Formula  Symmetry  System  Method  Remark  Atomic volume [Å^3/atom]
Sn2SSe  R-3m  -3% biaxial strain in the (10-10) plane  TPSS  -  25.2
Mg2HfSiO6  R3  +1.2% uniaxial strain along [0001]  PET-OMat-S (machine-learned potential)  -  10.4
Al6As5Sb  P3m1  +0.5% biaxial strain in the (0001) plane  GFN1-xTB (tight binding)  -  22.4
HgBe3S2Te2  P3m1  -  PET-OMat-S (machine-learned potential)  doubtful: it relaxed to a cell whose proportions differ from the given one's by over 8%  24.2